- Ti(CH3)Cp adsorbed on Si/Ti-terminated Ti5Si3(0001): rev-vdW-DF2 (remark: the program warned about an electronic state) shortest adsorbate-to-substrate Ti–Si bond distance 2.46 angstrom, shortest adsorbate-surface Ti-Ti bond length 2.70 angstrom, shortest adsorbate-to-substrate C–Ti bond distance 2.23 angstrom, maximum Ti–C bond distance in the adsorbate 2.46 angstrom, largest C-C bond length inside the adsorbate 1.54 angstrom